Calculated properties

LuCu5 (space group F-43m), ε_biax = -1% in the (001) plane by GGA-PBEsol => crystallographic density Dx 10.08 g/cc, avg. NN distance rNN 2.537 Å, minimum first-shell coordination distance d_min of Cu 2.388 Å, maximum first-shell bond length around copper 2.976 Å, strain along the (001) plane normal 1.201 %